[PBEsol] Re diffusion along the Rh(111)/Ti-terminated TiN(111) coincidence interface, domain-matched at 16:13 surface unit cells, 13.9° twist, TiN carrying strains of -0.4% and -0.4% (remark: the same calculation in r2SCAN missed its lab check; an idealized interface): energy of the substitutional Re above the most stable state of Re there = 0.00 eV